PBEsol+SOC gives TiMo2V (space group F-43m) a density of states within about 0.2 eV of the Fermi energy of 1.317 states/eV per atom.
r²SCAN+D4 predicts that orthorhombic K2Cs2H3Br (space group Pmmm, no. 47) has a highest zone-center phonon frequency of the computed cell of 688.1 cm⁻¹.
GGA-PBEsol predicts that orthorhombic Pt2LaSrGe6 (space group Amm2, no. 38) has a D_calc of 8.726 g/cm^3, an average distance from each atom to its closest neighbor of 2.630 Å, a lattice constant a of 6.342 Å, a lattice parameter b of 6.334 Å, a unit cell dimension c of 9.973 Å and a mean La-site bond distance (CN = 17) of 3.384 Å.
GFN1-xTB (tight binding) gives trigonal Ga2In2As3Sb (space group P3m1, no. 156) ((0001) in-plane biaxial strain of +0.5%) a volume per atom of 27 A^3/atom.
GGA-PBEsol predicts that Nb2VAlN2 (space group Imm2) has a wavenumber of the lowest-lying optical phonon at the Brillouin zone centre (negative if imaginary) of 108.8 cm⁻¹, an electron-phonon coupling strength λ of 0.800 and a conduction-electron mean free path at 300 K of 2.023 nm.
HISS gives CsRbHOCl (space group P1) (+1.5% biaxial strain in the (001) plane) (remark: doubtful: the cell may not be fully relaxed; without LO-TO splitting) a top zone-centre optical mode of 3953 cm⁻¹.
GGA-PBEsol gives YScIn2N4 (space group R-3m) a formation energy per atom of -0.9 eV atom⁻¹.
HISS predicts that orthorhombic ZnPd2Sc2 (space group Immm, no. 71) has a density of states within about 0.2 eV of the Fermi energy of 0.482 states/eV per atom.
r2SCAN meta-GGA gives cubic Co4N (space group Pm-3m, no. 221) ((111) in-plane biaxial strain of +3%) a magnetization M of 1.4 μB per atom.
PET-MAD-S 1.6 (machine-learned potential) predicts that rhombohedral BiInRb2I6 (space group R-3, no. 148) (-3.6% biaxial (11-20) strain at constant perpendicular cell length) has an E(ε) − E(0) of 5.977 meV atom⁻¹ and an average in-plane normal stress (+ tensile, − compressive) of -0.889 GPa.
Experimentally, unstrained In2O3 (cubic, Ia-3) has a band gap of 2.8 eV (direct). HSE06 hybrid DFT predicts that monoclinic In2O3 (space group C2/m, no. 12) (in the unit cell of Sc2O3) has a computed E_gap of 2.8 eV.
PET-MAD-S 1.6 (machine-learned potential) predicts that tetragonal ZrTa2Mg (space group P4mm, no. 99) (remark: doubtful: the cell is unstable against strain in DFT) has a c11 of 157.9 GPa, a c12 of 26.19 GPa, a c13 of 84.71 GPa, a c33 of 150.2 GPa and a c44 of 39.36 GPa.